Calculated properties

Calculations on InGa2TeSe2 [P3m1] with rVV10 (remark: without LO-TO splitting) yield a highest-frequency Γ mode without LO–TO splitting of 268 cm⁻¹.